Calculated properties

Compound	Case	Theory	Remark	E_HOMO of the slab's top half (vs. vacuum level) [eV]	Local LUMO energy in the slab's upper half (vacuum level as zero) [eV]
initially bare amorphous HfO2, after adsorbing 5.0 HBr per nm²	1.20 nm² cell	HSE06//r²SCAN+rVV10	a rebuilt layer, which a real surface needn't reach; one patch of a glass that a learned potential made	-7.69	-3.02